Simulation summary

| Compound | Space group | System | Theory | Ionization energy [eV] |
|---|---|---|---|---|
| Hg3SeTe2 | Imm2 | (010) surface, 13.6 Å film | LDA | 5.04 |
| Al1 N2 Y1(010) | Pna2₁, No. 33 | 10.5 Å film | HSE | 4.50 |
| Li2 O3 Zr1(010) | Cmmm, No. 65 | 19.0 Å film | vdW-DF-cx | 5.94 |
| Ge3 Si2 Sn1(110) | Cmc2₁, No. 36 | 7.9 Å film, hydrogen-capped | GGA-PBEsol | 4.69 |